First-principles data

CaSc2Pt3 (P4/mmm), nickel at the platinum position (14-fold site), 1 in 12 | HSE06 | DOS near E_F (about ±0.4 eV) 0.437 states/eV per atom